Calculated properties

hydroxylated m-HfO2(-111) (terminal OH: 2.3 nm⁻², bridging OH: 2.3 nm⁻²) with 3.1 nm⁻² Br replacing OH, recoil ejection of HfBr from the surface, HfBr (bridging ligands included) given a 23.82 eV kick normal to and out of the surface, 5 Hf-O, 1 Hf-Br and 1 Br-Hf bonds to the surface, Hf lying 2.05 Å below the top atom, 1.31 nm² lateral cell, 0 K, one MD run, desorbing fragment = kicked atoms with retained ligands, minus any that broke loose by r2SCAN molecular dynamics -> Δz(t = 13.3 fs) of the outgoing fragment 0.55 Å, Δz(t = 25.3 fs) of the outgoing fragment 1.02 Å, Δz(t = 38.8 fs) of the outgoing fragment 1.51 Å, Δz(t = 55.3 fs) of the outgoing fragment 2.04 Å, Δz(t = 73.3 fs) of the outgoing fragment 2.54 Å, Δz(t = 94.3 fs) of the outgoing fragment 3.01 Å
an N vacancy with added H near the interface of Al2SiO5 on GaN(0001), 1.5 Å into the GaN from interface 1, the Ga face, (0001), of GaN against Al2SiO5 by HISS (remark: one site in one model; one charge is only metastable; includes a wider rearrangement of the stack; its depth differs with its charge; the same calculation in HSE06 missed its lab check) -> trap energy ET − EV for the -1/-2 transition, with respect to the GaN valence band 4.25 eV
NH2/NH-terminated β-Si3N4(0001) (6.0 NH2 nm⁻², 6.0 NH nm⁻²), band of the antisymmetric C-H stretch of CH3 bonded to N (the higher in wavenumber of 2 such; one mode per cell) at the reacting site before the step N-Hf(NH2)(NEtMe)2* + NH3 → N-Hf(NH2)2(NEtMe)* + HNEtMe (earlier: Hf(NEtMe)4 binds at N-H and loses NEtMe as HNEtMe, then NH3 replaces the grafted group's NEtMe with NH2, releasing HNEtMe), lateral cell size 1.5 nm² by r2SCAN+rVV10 (remark: not checked against measurements) -> infrared intensity per cell for polarization perpendicular to the surface 0.0 km/mol
dimerized Ge(100)-(2×1) with one terminal Ge-Br bond per dimer atom, etch step (*Ge)2GeBr2 + HCl(g) → (*Ge)GeBr2Cl + *GeH (HCl breaking the Ge-Ge back bond; once the site has reacted with 1 Br2), periodic slab with a lateral area of 1.28 nm² by rev-vdW-DF2//r2SCAN+rVV10 (remark: not checked against measurements; includes the strain of a crowded layer; one ligand starts as a bridge to another atom; other bonds change too) -> ΔE (separated reactants → product) -0.10 eV
cubic GaP, (Si_Ga + V_P) complex, charge -1, spin 1/2, about C1 symmetry, nucleus: Ga with 3 P at 2.40 to 2.55 Å and 1 Ga at 2.69 Å, 3.45 Å from the atom with the most spin by HSE (remark: a lower, rearranged state exists) -> net unpaired spin inside the atomic Voronoi polyhedron 0.048 electrons, PAW-sphere s spin population of the atom 0.014 electrons, p-projected spin magnetization within the atom's PAW sphere 0.010 electrons, atomic d spin population ρd (PAW sphere) 0.008 electrons
Al8Mo3 (space group C2/m), (C_i + V_Mo) complex, vacancy on the 4i Mo site, in a hole beside the vacant site, cell with β = 101° by r2SCAN + defect scattering theory (remark: not checked against measurements; only the initial slope, as a whole at.% may add far less; may not be converged with the cell's size) -> orientationally averaged specific residual resistivity (dilute limit) 11200 μΩ cm per at.%, specific residual resistivity along the a axis (dilute limit) 8430 μΩ cm per at.%, specific residual resistivity along the b axis (dilute limit) 16100 μΩ cm per at.%, c-axis residual resistivity per atomic percent in the dilute limit 9340 μΩ cm per at.%
one Au adatom on the W(110) surface biaxially compressed by 3% by transition-state theory on r2SCAN+rVV10 (remark: not checked against measurements) -> surface-diffusion hop rate per path, lowest-barrier direction, 25 °C 1.8e+07 s⁻¹, surface-diffusion hop rate per path, lowest-barrier direction, 100 °C 1.4e+08 s⁻¹, surface-diffusion hop rate per path, lowest-barrier direction, 250 °C 1.5e+09 s⁻¹, surface-diffusion hop rate per path, lowest-barrier direction, 400 °C 5.3e+09 s⁻¹
oxygen interstitial (O_i) in amorphous Ga-Zn oxide with Ga:Zn = 5:1, where the defect of charge 0 is a peroxide species, first O coordinated to Ga at 1.98 Å and Zn at 2.02 Å, second to Ga at 1.89 Å and Zn at 2.06 Å, EF at the bottom of the conduction band, with respect to 1/2 O2 by r²SCAN (remark: a learned potential made the glass; not checked against measurements, and a related check on crystals missed; one site in one model; includes a lasting rearrangement of the glass) -> E_form, charge state 0 0.80 eV
amorphous oxide of Ga and Zn in the atomic ratio 1:1, Zn atom (bonded to 4 O at 1.91 to 2.00 Å), non-defective cell, melt-quench realization 3 by HSE06 on r2SCAN geometries (remark: such values missed their lab check; a learned potential made the glass) -> zinc-67 quadrupolar coupling C_Q -12.9 MHz
wurtzite AlN(0001) capacitor with short-circuited Nb(111) electrodes, single-domain slab with 8 cation planes, bcc niobium strained to fit it, atomically abrupt interfaces by LDA on r2SCAN+rVV10 geometries (remark: not checked against measurements; an electrode reconstructed) -> out-of-plane electric field Ez inside the film (negative if antiparallel to P) 0.9 MV/cm
rock-salt PbSe (space group Fm-3m), interstitial W by HSE (remark: a lower state may be missing; this method missed its lab check on levels) -> PL FWHM (300 K, hole capture, initial charge +3) 0.26 eV
2H-AlN, (Hf_Al + O_N) complex, charge -1, Cs symmetry, atom: the defect's O, with 3 Al and 1 Hf as neighbours by HSE06 at r2SCAN's lattice -> Einstein frequency along the stiffest axis (all other atoms fixed) 695 1/cm
wurtzite ZnO with 4.17% of the anions replaced by Se, zero stress, Zn48O46Se2 supercell, lowest-energy unconstrained polarization switching path found for 48 formula units by r²SCAN (remark: not checked against measurements) -> activation barrier for ferroelectric switching 57.9 meV per formula unit
baddeleyite (ZrO2), (Al_Zr + Hf_Zr) complex, charge -1, atom: O with 1 Al at 1.86 Å, 1 Zr at 2.03 Å and 1 Hf at 2.14 Å, 1.9 Å from the defect by HSE06 ΔSCF on r2SCAN geometries (remark: such values missed their lab check) -> O 1s core-level shift relative to the same site in the perfect crystal -0.25 eV, O 1s core-level shift with respect to the site-averaged pristine bulk value -0.50 eV
slab of hexagonal wurtzite Ga0.67Sc0.33N(0001) in contact on both sides with the Ti-terminated surface of short-circuited TiB2(0001) electrodes, film of 8 cation planes, ordered alloy, rarer cation arranged in zigzag chains, TiB2 in the AlB2 structure strained in-plane to the film, one polarization domain by r2SCAN+rVV10 (remark: not checked against measurements; the electrode is strained by up to 5.3%; an interface reacted; rough, as the potential in the film isn't linear) -> out-of-plane electric field Ez inside the film (negative if antiparallel to P) 2.0 MV/cm
N2 on MeCp-covered Ir(111) (MeCp coverage 1.9 nm⁻²), simulation cell of 1.61 nm² in the surface plane by RPBE//rev-vdW-DF2 (remark: the same calculation in rev-vdW-DF2 missed its lab check on clean surfaces) -> adsorption energy (negative values indicate binding) -0.05 eV
a-InGaZnO (In:Ga:Zn = 1:1:4), O atom (bonded to 2 In and 2 Zn at 2.00 to 2.34 Å), non-defective cell, melt-quench realization 5 by HSE06 on r2SCAN geometries (remark: such values missed their lab check; a learned potential made the glass) -> ¹⁷O QCC (C_Q) -1.07 MHz
a-InGaZnO (In:Ga:Zn = 1:3:6), O atom (bonded to 2 Ga and 1 Zn; 2.81 Å from the defect) at an O vacancy holding two H (charge 0; as two H on metals; the missing O was bonded to 2 Ga and 1 Zn; nearest metals Ga at 1.8 Å, Ga at 1.9 Å, Zn at 2.5 Å, Ga at 2.6 Å and Zn at 3.2 Å) by HSE06 on r2SCAN geometries (remark: such values missed their lab check; a learned potential made the glass) -> ¹⁷O QCC (C_Q) 5.21 MHz
inward H diffusion at the δ-Ni2Si(100) surface with Ni termination, lattice setting b < a < c, most weakly held atom of the H overlayer at 9.6 × 10¹⁴ atoms/cm² (5 per cell), the remaining atoms left on the surface, initial state the most stable site at depth ≤ 2.15 Å, final state the most stable site at depth 2.15–4.3 Å by BEEF-vdW on rescaled rev-vdW-DF2 geometries (remark: not checked against measurements; not the effective barrier, as the route passes a lower minimum that would trap the atom) -> transition-state energy relative to the initial state, excluding zero-point energy 0.62 eV
4H-SiC, (P_Si + Sc_Si) complex, 4H structure, charge state 0, defect point group C1 by r²SCAN -> average P–C bond length over 2 bonds to the defect P 1.778 Å, net μ_spin 0 μ_B
first intermediate of the wet-etch step in which aqueous NH2O⁻ breaks the Si-Si bond of SiH2F-SiH3 (cluster model of silicon), 3 further explicit waters, etchant at 1 mol/L, associative path; at this point: adduct by ωB97M-V/SMD//B3LYP-D4 -> Wiberg bond index of the Si–Si bond to the leaving group 0.94, net atomic charge of the silicon centre from intrinsic atomic orbitals 0.93 e, IAO atomic charge on the departing Si atom 0.30 e, new-bond Si–O Wiberg index 0.47
MoN (space group Pnma), interstitial C, another low site, C takes a site of N and pushes that atom out, C next to 1 N, host N displaced off the lattice sites, 0.52 Å from the nearest ideal N site by r2SCAN+rVV10 on rescaled r2SCAN geometries (remark: not checked against measurements) -> energy relative to r2SCAN's most stable site (C next to 6 Mo, host N displaced off the lattice sites), without zero-point energy 0.08 eV
(2×1)-reconstructed Si0.5Ge0.5(100) surface with each dimer atom terminated by one hydrogen atom, etch step (*Ge)(*Si)(*SiH)Ge(OH) + H2O(g) → (*Ge)(*Si)Ge(OH)2 + *SiH2 (H2O breaking the Ge-Si dimer bond), Ge with O at 1.81 Å, Si at 2.40 and 2.48 Å and Ge at 2.45 Å in the initial state, 2.48 Å bond ruptured, 1.22 nm² per cell by r2SCAN+rVV10 (remark: one random arrangement of the alloy) -> Ge-O distance at the transition state (a bond that the reaction forms) 2.13 Å, Si-H distance at the transition state (a bond that the reaction forms) 2.31 Å, scissile O–H bond length in the transition structure 1.00 Å, scissile Ge–Si bond length in the transition structure 3.25 Å
vacancy-compensated, anion-doped Pca2₁ HfO2 with C on 1.56% of anion sites and 1.56% of O sites empty, zero stress, Hf32CO62 supercell, lowest-energy unconstrained polarization switching path found for 32 formula units by HSE06 on r2SCAN+rVV10 geometries (remark: not checked against measurements) -> activation barrier for ferroelectric switching 44.7 meV per formula unit
reconstructed amorphous Al2O3 with OH, plus 0.9 HCl per nm², recoil ejection of Cl from the surface, Cl bonded to 1 surface Al atom and 0.34 Å lower than the highest atom, initial velocity along the outward normal, 1.11 nm² supercell, T = 0 K by r2SCAN molecular dynamics (remark: not checked against measurements; it probably comes clear as an ion, and the cost of making it neutral is counted; a learned potential made the glass; from the kinematics of one elastic head-on hit from behind, so not a sputtering threshold) -> kinematic minimum of the He ion energy for producing the threshold recoil 17.1 eV, kinematic minimum of the Ne ion energy for producing the threshold recoil 6.73 eV, kinematic minimum of the Ar ion energy for producing the threshold recoil 6.24 eV, kinematic minimum of the Kr ion energy for producing the threshold recoil 7.45 eV, kinematic minimum of the Xe ion energy for producing the threshold recoil 9.29 eV, minimum electron kinetic energy needed to reach the recoil threshold 92.2 keV
diamond cubic Si (space group Fd-3m), interstitial N by r2SCAN with HSE06 band edges (remark: a lower state may be missing; unreliable, as a larger cell changes the relaxation energy greatly) -> lattice relaxation energy for electron capture by the +1 charge state 0.30 eV
a shorted capacitor of polar (Pca21) Hf0.5Zr0.5O2 (001) between RuAl(110) electrodes, 8 cation planes thick, ordered alloy, CsCl-type RuAl strained to fit the film, abrupt single-domain model, polarization counted from cubic fluorite, with 1 O removed for each outermost cation at its top interface by RPBE on r2SCAN+rVV10 geometries (remark: not checked against measurements) -> energy asymmetry between the polar states, E(Pup) − E(P_down) 0.44 J m⁻²
bixbyite Y2O3, (Hf_Y + H_i) complex, charge-state-specific ground-state geometry by HSE (remark: the pair may not be bound; its two charges lie on unlike sites or axes; not checked against measurements) -> ε(0/2+) − Ev 3.17 eV, pressure coefficient of the energy separation from the VBM up to the (+2/0) level -6 meV/GPa, pressure coefficient of EC − ε(+2/0) 34 meV/GPa
breaking of the In-N bond in a cluster model of InN, InF2(H2O)-NHIn(OH)2(H2O), on reaction with H3PO4 in the aqueous phase, 3 added explicit waters, c(etchant) = 1 mol/L, via initial addition of the new group to the metal by ωB97M-V/SMD//B3LYP-D4 (remark: this method missed its lab check; includes the metal's uptake of water; the metal may hold too few waters; forms with a further bridge, which can be much lower, were left out) -> ΔE_elec of the reactant complex vs. separated reactants -183.8 kJ/mol, electronic energy of TS1 (In–O bond formation) relative to the isolated reactants -162.9 kJ/mol, Eel(intermediate) − Eel(separated reactants) with the bond intact and a new non-H2O ligand on the metal -194.5 kJ/mol, electronic energy of the second transition state (In–N bond breaking with hydrogen transfer) with respect to the isolated reactants -121.4 kJ/mol, ΔE_elec of the product complex vs. separated reactants -218.3 kJ/mol
gas-phase dissociative ionization e⁻ + AlMe2(NC4H8) → AlMe2⁺ + NC4H8 + 2 e⁻, ligand: pyrrolidino by ωB97M-V//ωB97X-D3(BJ) (remark: not checked against measurements) -> thermodynamic threshold (T = 0 K) 10.10 eV
ScBr3 + (CH3)3CNH2 → Sc((CH3)3CNH)Br2 + HBr (protonolysis, gas phase) by collision-limit rate theory on ωB97M-V//ωB97X-D3(BJ) (remark: this method missed its lab check on rates; no saddle was found, and the real rate may be far lower; the pair may be trapped as a complex) -> log10 P_rxn per collision (upper limit, 100 °C, high-P limit) -12.3, log10 P_rxn per collision (upper limit, 200 °C, high-P limit) -10.0, log10 P_rxn per collision (upper limit, 300 °C, high-P limit) -8.5, log10 P_rxn per collision (upper limit, 400 °C, high-P limit) -7.4
wurtzite GaN, (B_Ga + N_i) complex, charge +2, Cs symmetry, local vibrational mode: the 2nd highest of 11 by PBEsol at r2SCAN's lattice -> mode frequency (harmonic) 1116 1/cm